DFT results

Calculations on Ca4Se3O in Pm-3m with HSE06@PBE yield a calculated VBM–CBM gap of 3.42 eV.